formula  case  theory  remark  distance from the Th solute to the nearest O atom [angstrom]  distance from the Th solute to the nearest Ir atom [angstrom]  distance from the Th solute to the nearest Al atom [angstrom]  net atomic charge of the Th solute (Bader) [e]  Voronoi polyhedral volume of the Th solute atom [Å3]
Th at the coincidence interface of Ir(111) with Al-terminated α-Al2O3(0001)  most stable site, one solute atom per 0.77 nm², matched at 3:1 surface cells, rotated by 30°, Al2O3 strained by -1.1% and -1.1%  r2SCAN  an idealized interface, with no sites tried inside the Al2O3  2.23  2.73  2.85  1.97  16.8